DFT results

Compound & Space group & Case & Method & Ionization energy [eV] \\
\hline
CaBe2P2 & P-3m1 & (10-11) surface, 8.7 Å film & rSCAN & 4.1 \\
(100)-oriented Cu$_{2}$SiSSe$_{2}$ surface & Cmc2$_{1}$ & 5.7 Å film & PBEsol & 5.0 \\
CsVSe2 & C2/c & (001) surface, 10.6 Å film & PBEsol & 3.9 \\
AcLaS$_{4}$ & - & (010)-oriented film, about 8 Å thick (on the ordered crystal's own axes), with Y for the outermost Ac & HISS & 5.5 \\
(101)-oriented BaIn$_{2}$Te$_{4}$ surface & P4/nbm & 13.6 Å film & r2SCAN & 5.4 \\
BiSbTe$_{3}$ & - & two-dimensional structure & PBEsol & 5.1 \\
(11$\bar{2}$0)-oriented InAl$_{2}$PSb$_{2}$ surface & P3m1 & 8.5 Å film & MS-B86bl & 4.9 \\
(11$\bar{2}$0)-oriented Rb$_{4}$SeTe surface & R$\bar{3}$m & 5.8 Å film & TM & 3.3 \\